Q: What does r2SCAN+rVV10 give for MoCl5 adsorbed on Si(111), with one H on each top Si atom (coverage 0.87 per nm², intact) (remark: not checked against measurements; the gap nearly closes, so it's sensitive to the cell and method)?
A: The adsorption energy (negative if bound) is -0.50 eV.

Q: What does r2SCAN+rVV10//rev-vdW-DF2 give for TiF4 adsorbed on Si/Ti-terminated Ti5Si3(0001) (remark: the same calculation in rev-vdW-DF2 missed its lab check; run without spin, with rev-vdW-DF2's change with spin added; the program warned about an electronic state)?
A: The adsorption energy (negative if bound) is -2.77 eV and the formation energy (against Ti(s), HF(g) and H2(g)) is -8.71 eV.

Task: estimate the rev-vdW-DF2//r2SCAN+rVV10 result for InCl3 on amorphous Al2O3 with 7.2 OH/nm² (coverage 0.90 × 10¹⁴ cm⁻², molecular state) (remark: not checked against measurements; one small patch, and a learned potential made the glass; counts from the monomer, though the vapour can be largely dimers; the surface is metastable, as it has a lower form; a bond of the surface opens).
Answer: adsorption energy (negative if bound) -1.96 eV

Task: estimate the optB88-vdW//rev-vdW-DF2 result for MoOBr adsorbed on Si-terminated tetragonal MoSi2(112) (remark: the same calculation in rev-vdW-DF2 missed its lab check).
Answer: adsorption energy (negative if bound) -5.66 eV and formation energy (against Mo(s), HBr(g), H2O(g) and H2(g)) -2.56 eV

Q: What does ωB97M-V//r2SCAN+rVV10 give for Hf(MeCp)2Me(OMe) adsorbed on amorphous SiO2 with 4.1 Si-CH3 per nm² (coverage 0.69 × 10¹⁴ cm⁻², molecular state) (remark: not checked against measurements; one small patch, and a learned potential made the glass)?
A: The adsorption energy (negative if bound) is -0.83 eV.

Q: What does r2SCAN+rVV10//rev-vdW-DF2 give for Al(N(CH3)2)3 adsorbed on Al-terminated Al3Ta(110) (remark: the same calculation in rev-vdW-DF2 missed its lab check)?
A: The adsorption energy (negative if bound) is -3.16 eV and the formation energy (against Al(s), CH4(g), NH3(g) and H2(g)) is 2.56 eV.

Q: What does rev-vdW-DF2 give for C2H4 adsorbed on the Mo(110) surface precovered with 8.0 × 10^14 O atoms/cm² (in-plane cell area 1.12 nm²) (remark: this method missed its lab check on clean surfaces)?
A: The adsorption energy (negative if bound) is -1.29 eV and the change in adsorption energy from the clean surface (positive if weaker) is 0.50 eV.

Q: What does rev-vdW-DF2 give for phenol adsorbed on bare C54-TiSi2(001) (coverage 0.64 × 10¹⁴ cm⁻², molecular state) (remark: not checked against measurements; the thin slab distorts; the surface is metastable, as it has a lower form)?
A: The adsorption energy (negative if bound) is -1.33 eV.